{"formula": "interstitial C near the interface of nitrided SiO2 on the polar faces of 4H-SiC", "case": "2.2 Å into the amorphous SiO2 from interface 2, the C face, (000-1), of 4H-SiC against nitrided SiO2, bonded to 1 O + 1 Si at charge +2, bonded to 1 O + 2 Si at charge -2", "xc": "HSE06", "remark": "one site in one model; one charge is only metastable; includes a wider rearrangement of the stack; its rebonding leaves an atom further out short of a bond; the defect moves or rebonds away from this site; not converged with the cell's size; this method missed its lab check", "transition level above valence band of amorphous SiO2 (0/-2) [eV]": 5.55, "transition level below conduction band of amorphous SiO2 (0/-2) [eV]": 1.92, "transition level above valence band of 4H-SiC (-1/-2) [eV]": 3.17, "transition level below conduction band of 4H-SiC (-1/-2) [eV]": -0.04, "transition level above valence band of amorphous SiO2 (-1/-2) [eV]": 5.46, "transition level below conduction band of amorphous SiO2 (-1/-2) [eV]": 2.01}
{"formula": "near-interface Si vacancy in SiO2/Si0.75Ge0.25(110) with the Si0.75Ge0.25 strained to match Si", "case": "depth in Si0.75Ge0.25 = 6.7 Å relative to interface 1, first-shell neighbours 2×Ge, 2×Si", "xc": "HSE06", "remark": "one site in one model; this method missed its lab check", "transition level above valence band of amorphous SiO2 (-1/-2) [eV]": 4.64, "transition level below conduction band of amorphous SiO2 (-1/-2) [eV]": 2.83}